Calculated properties

trigonal In2Al2PAs3 (#156), +1.2% biaxial strain parallel to (10-10) by PET-MAD-S 1.6 (machine-learned potential) -> softest optical mode frequency at q = 0 (negative if unstable) 44.19 cm-1